DFT-r2SCAN run on KTlS₂ [P-6m2] finished: hole mass (harmonic mean over directions) = 1.349 m_e